Calculated properties

compound	space group	system	functional	result
Hf1 O8 Si2 Ti1	Pm	-2% biaxial strain in the (001) plane	DFT (PBE)	maximum first-shell Ti–neighbour separation r_max 2.042 Å; strain along the (001) plane normal 2.011 %
Al1 Bi1 O3	R3m	-1.5% biaxial strain in the (0001) plane	r2SCAN meta-GGA	conduction-band effective mass 0.31 m_0
Ge3 Si1	P63mc	-	GFN1-xTB (tight binding)	lowest zone-center optical phonon frequency (negative if imaginary) 43.50 cm-1
RbHSO4 (rubidium hydrogen sulfate)	P21/c	-	HSE06@PBE	calculated direct gap Eg,dir 7.540 eV